Simulation summary

the gas-phase reaction TaH5 + H2O → TaH4(OH) + H2 was studied in ωB97M-V//PBE0-D3(BJ) (remark: not checked against measurements; the reactants first form a complex; the barrier from the reactants' complex may be much higher), where its H_TS − ΣH(separated reactants) at 298 K, one step equals -39.6 kJ/mol, its apparent Gibbs free energy barrier of the single step at 298 K and 1 bar, relative to infinitely separated reactants equals 4 kJ/mol, its apparent Gibbs free energy barrier of the single step at 500 K and 1 bar, relative to infinitely separated reactants equals 33 kJ/mol and its apparent Gibbs free energy barrier of the single step at 700 K and 1 bar, relative to infinitely separated reactants equals 63 kJ/mol. the gas-phase reaction Pt(MeCp)(CH3)3 → Pt(CH3)2 + cyclo[C(CH3)CHCH(CH3)CHCH] was studied in CCSD(T)//PBE0-D3(BJ) (remark: the same calculation in ωB97M-V missed its lab check on main-group barriers), where its ΔH‡ at 298 K for one step equals 191.9 kJ/mol. Within r2SCAN-D4//ωB97X-D3(BJ), the gas-phase reaction Ru(C2H5)Cp(CO) + SiH(OSiH3)3 → RuH(Si(OSiH3)3)(C2H5)Cp(CO) (second reactant: a molecular model of a hydride; surface modeled: silica) (remark: not checked against measurements) is found to have an activation enthalpy at 298 K relative to the separated reactants on the singlet surface of 32.4 kJ/mol. Within CCSD(T)//ωB97X-D3(BJ), the gas-phase ligand exchange Ga(CH3)3 + SiH2Cl2 → GaH(CH3)2 + SiHCl2CH3 (remark: not checked against measurements; its basis overbinds saddles with such heavy atoms, so the barrier is probably too low) is found to have an activation enthalpy at 298 K relative to the separated reactants on the singlet surface of 84.9 kJ/mol. Within PBE0-D3(BJ)//ωB97X-D3(BJ) (ωB97X-V for some structures), the gas-phase reaction Ru(cymene) + Si(NH2)4 → RuH(NHSi(NH2)3)(cymene) (second reactant: a molecular model of an amino group; surface modeled: silicon nitride; cymene: p-cymene) (remark: not checked against measurements; another of the model's groups binds in the highest saddle, which may lie too low) is found to have an activation enthalpy at 298 K relative to the separated reactants on the singlet surface of -94.1 kJ/mol. the gas-phase ligand exchange SiHCl3 + SiH2I2 → SiCl3I + SiH3I was studied in PBE0-D3(BJ)//ωB97X-D3(BJ) (remark: not checked against measurements), where its activation enthalpy at 298 K relative to the separated reactants on the singlet surface equals 175.9 kJ/mol. Within CCSD(T)//PBE0-D3(BJ), the gas-phase reaction ScCp3 + NH3 → ScCp2(NH2) + CpH (remark: not checked against measurements; the barrier from the reactants' complex may be much higher) is found to have a H_TS − ΣH(separated reactants) at 298 K, one step of 27.2 kJ/mol. the homogeneous gas reaction in which RhCl(PF3) oxidatively adds HCl to afford RhHCl2(PF3) was studied in r2SCAN-D4//ωB97X-D3(BJ) (remark: the same calculation in ωB97M-V missed its lab check on activation energies), where its enthalpy of activation at 298 K (triplet pathway, from separated reactants) equals -15.6 kJ/mol.